pyrochlore Mn$_{2}$In$_{2}$O$_{7}$ by HSE (remark: with a line 82% as strong at 525 cm⁻¹) => position of the strongest Raman peak (HSE06) 302 cm-1
SrBiBS$_{4}$ (C2/m, monoclinic) by HSE (remark: relaxed again to a c axis 15% longer than its try's, with a line 92% as strong at 168 cm⁻¹) => position of the strongest Raman peak (HSE06) 338 cm-1
NiHfF6 (R-3) by HSE (remark: relaxed again into space group Fm-3m, with a volume 14% larger than its try's, with a line 85% as strong at 676 cm⁻¹) => position of the strongest Raman peak (HSE06) 253 cm-1
Na2PtSe2 (Cmc21) by HSE06+D3 (remark: with a line 79% as strong at 65 cm⁻¹) => position of the strongest Raman peak (HSE06) 202 cm-1
CsSm2CuSe4 (Cmcm) by HSE (remark: with a line 93% as strong at 180 cm⁻¹) => position of the strongest Raman peak (HSE06) 160 cm-1
BaBi$_{2}$O$_{4}$ (C2/m, monoclinic) by HSE06+D3 (remark: with a line 83% as strong at 685 cm⁻¹) => position of the strongest Raman peak (HSE06) 149 cm-1
antipolar orthorhombic zirconia by HSE06+D3 (remark: with a line 76% as strong at 561 cm⁻¹) => position of the strongest Raman peak (HSE06) 354 cm-1
Li$_{4}$Ni$_{3}$Ti$_{3}$Sb$_{2}$O$_{16}$ (Cm, monoclinic) by HSE (remark: with a line 69% as strong at 642 cm⁻¹) => position of the strongest Raman peak (HSE06) 709 cm-1
SrBi$_{2}$Te$_{4}$ (R$\bar{3}$m, rhombohedral) by HSE06+D3 (remark: with a line 73% as strong at 52 cm⁻¹) => position of the strongest Raman peak (HSE06) 120 cm-1